DFT results

| Compound | Functional | Directionally averaged hole effective mass (harmonic mean) [m₀] | Arithmetic mean of the Voigt and Reuss shear moduli [GPa] | VRH Young's modulus [GPa] | Elastic stiffness constant C$_{11}$ [GPa] | Elastic stiffness constant C$_{12}$ [GPa] | measured |
|---|---|---|---|---|---|---|---|
| bromellite (BeO) | PBEsol | 1.027 | 154.1 | 373.8 | 435.8 | 125.5 | shear modulus = 143 GPa (ceramic, not fully dense, 2.84 g/cm3, ultrasonic velocity), Young's modulus = 345 GPa (sintered ceramic), C11 = 470 GPa (bromellite, 298 K), C12 = 126.5 GPa (bromellite, single crystal) |